Calculated properties

With PET-OMat-S (machine-learned potential), we obtain for the (101) face of Fe₂CoB₂ (space group P4/mbm) (7.6 Å thin film) a surface energy of 2.83 J/m².

With PBEsol, we obtain for a neutral Gd-site vacancy in GdSF (gadolinium fluorosulfide) (space group P4/nmm) (supercell size: 24 atoms, reference: pure elements) a formation energy of 9.38 eV.

With SevenNet-0 (machine-learned potential), we obtain for the (101̄0) face of VCu₂ (space group P6/mmm) (14.3 Å thin film) a surface energy of 1.82 J/m².

With optB86b-vdW, we obtain for neutral interstitial Mg in MgCd₅Te₆ (space group P2) (supercell size: 24 atoms, reference: pure elements) (remark: doubtful: it includes the strain energy of another functional's geometry) a formation energy of 1.32 eV.

Calculations on Al substituting for Hg in CuHgF5 (space group C2/m) (1 in 4) with vdW-DF2 (remark: doubtful: it includes the strain energy of another functional's geometry) yield a substitution energy of -9.10 eV.

Calculations on the (100) face of ZnTe (zinc telluride) (space group P4₂/mnm) (11.1 Å thin film) with LDA yield an electron affinity of 4.04 eV. Experimentally, ZnTe (F-43m) has an electron affinity of 3.5 eV (approximate value).

With r2SCAN, we obtain for Sc3Ru2Ni (space group P4/mmm) a lattice constant a of 3.201 Å and a lattice constant c of 9.406 Å.

Calculations on the (110) face of Fr₂NaInF₆ (space group Fm3̄m) (9.5 Å thin film) with HISS yield an ionization energy of 9.72 eV.

With LDA, we obtain for a neutral Ag-on-W antisite defect in W₃Ag (space group Pm3̄m) (in the tungsten-rich limit, using a cell of 32 atoms) a formation energy of -1.03 eV.

Calculations on KGdS₂ (space group R3̄m) with PBEsol yield a magnetic moment of 1.75 μB per atom.

With rev-vdW-DF2, we obtain for the (110) face of Mg₄ScSe₅ (space group I4/mmm) (10.8 Å thin film) a work function of 3.45 eV.

With rSCAN, we obtain for Sc8As4S3 (space group C2/m) a density of states within about 0.4 eV of the Fermi level of 0.419 states/eV per atom.